{"formula": "Cu₂Ir₂O₅S", "sg": "Cm, #8", "xc": "DFT-LDA", "remark": "doubtful: it includes the strain energy of another functional's geometry", "energy of formation [eV/atom]": -0.79}
{"formula": "MgRh₄Sr", "sg": "F4̄3m, #216", "case": "neutral interstitial O atom, 24-atom supercell", "xc": "BLYP", "density of states within about 0.4 eV of the Fermi level [states/eV per atom]": 1.038}
{"formula": "Ru₅Sc₄Zr(1 1 0) surface", "sg": "P4/mmm, #123", "case": "6.8 Å slab", "xc": "r2SCAN+SOC", "density of states within about 0.2 eV of the Fermi level [states/eV per atom]": 1.048}
{"formula": "Cd₂HgTe₃(0 1 0) surface", "sg": "Pmn2₁, #31", "case": "13.8 Å slab", "xc": "GGA-PBEsol", "electron affinity [eV]": 4.13}
{"formula": "Be₃HgMgTe₆Zn", "sg": "Cm, #8", "xc": "HSE06 hybrid DFT", "calculated band gap [eV]": 1.63}
{"formula": "Cu₂F₈Zr(1 0 1) surface", "sg": "I422, #97", "case": "14.1 Å slab", "xc": "GGA-PBEsol", "net moment [μB/atom]": 0.18}
{"formula": "InLa₂Si₂", "sg": "P4/mbm, #127", "case": "substitutional Ga impurity at the Si site, site fraction 1/12", "xc": "r2SCAN meta-GGA", "lattice constant a [Å]": 7.517, "lattice constant c [Å]": 4.518, "mean distance from the doped site to its nearest neighbour [Å]": 2.482, "change in volume per atom [%]": -0.039}
{"formula": "LaScSe₄Tl₂", "sg": "P2/m, #10", "case": "substitutional Cd impurity at the Tl site (site 2 of 2), site fraction 1/8", "xc": "mBJ", "net spin moment of the cell [μB]": 1, "largest spin moment on one atom [μB]": 0.262}
{"formula": "Ni₃V₂(0 0 1) surface", "sg": "Cmcm, #63", "case": "8.2 Å slab", "xc": "r2SCAN+rVV10", "work function [eV]": 4.81}
{"formula": "Br₃ClMgRb₂(1 0 0) surface", "sg": "Immm, #71", "case": "10.0 Å slab", "xc": "r2SCAN meta-GGA", "surface energy [J/m2]": 0.21}
{"formula": "MgO₈S₂Sr", "sg": "R3̄, #148", "case": "substitutional F impurity at the O site (3-fold site), site fraction 1/24", "xc": "DSH", "calculated gap between filled and empty levels [eV]": 5.651, "net spin moment of the cell [μB]": 1, "largest spin moment on one atom [μB]": 0.167}
{"formula": "6H-SZn", "sg": "P6₃mc, #186", "case": "substitutional Sc impurity at the Zn site (site 2 of 3), site fraction 1/18", "xc": "r2SCAN meta-GGA", "lattice constant a [Å]": 3.834, "lattice constant c [Å]": 18.77, "mean distance from the doped site to its 4 nearest neighbours [Å]": 2.493, "change in volume per atom [%]": 1.934}
{"formula": "Fe₄WZn", "sg": "F4̄3m, #216", "xc": "GGA-PBEsol", "density of states within about 0.4 eV of the Fermi level [states/eV per atom]": 0.958, "spin polarisation near the Fermi level [%]": -11.61, "largest spin moment on one atom [μB]": 1.534}
{"formula": "Cd₂Hg₂MgTe₅", "sg": "Cm, #8", "xc": "HISS", "calculated widest gap near the Fermi level [eV]": 1.469, "calculated gap between filled and empty levels [eV]": 1.469}
{"formula": "CoSi₂WZr(1 0 0) surface", "sg": "I4̄m2, #119", "case": "5.6 Å slab", "xc": "HISS", "remark": "doubtful", "work function [eV]": 4.48}
{"formula": "PdSbV₆", "sg": "Pm3̄, #200", "case": "substitutional Au impurity at the Pd site, site fraction 1/4", "xc": "GGA-PBEsol", "density of states within about 0.4 eV of the Fermi level [states/eV per atom]": 1.346, "net spin moment of the cell [μB]": 0.000, "largest spin moment on one atom [μB]": 0.000}
{"formula": "cubic perovskite TlMnCl3", "sg": "Pm-3m", "case": "Br substituting for Cl, 1 in 18", "xc": "r2SCAN+rVV10", "remark": "doubtful: it includes the strain energy of another functional's geometry", "substitution energy [eV]": 0.45}
{"formula": "PdTa", "sg": "P4/nmm, #129", "case": "substitutional As impurity at the Ta site, site fraction 1/16", "xc": "r2SCAN meta-GGA", "density of states within about 0.4 eV of the Fermi level [states/eV per atom]": 0.491}
{"formula": "B2 SbU", "xc": "rVV10", "net moment [μB/atom]": 1.46}
{"formula": "CaF₆In", "sg": "Fm3̄m, #225", "xc": "GGA-PBEsol", "energy of formation [eV/atom]": -2.59}
{"formula": "Mg3BN3", "sg": "P63/mmc", "case": "Mo substituting for Mg (4-fold site), 1 in 24", "xc": "GGA-PBEsol", "remark": "doubtful: differences from other cells or methods may come from unequal k-meshes, smearings or other settings", "largest spin moment on one atom [μB]": 0.749}
{"formula": "AuBiIn(112̄0) surface", "sg": "P6₃mc, #186", "case": "9.0 Å slab", "xc": "MGGAC", "work function [eV]": 3.90}
{"formula": "As₂CsKZn₂(112̄0) surface", "sg": "P3̄m1, #164", "case": "8.4 Å slab", "xc": "HSE06 hybrid DFT", "calculated smallest direct gap [eV]": 1.717}
{"formula": "NpOSe", "sg": "P4/nmm, #129", "case": "substitutional S impurity at the Se site, site fraction 1/8", "xc": "PBEsol+U", "remark": "doubtful", "density of states within about 0.4 eV of the Fermi level [states/eV per atom]": 0.376, "spin polarisation near the Fermi level [%]": 41.93}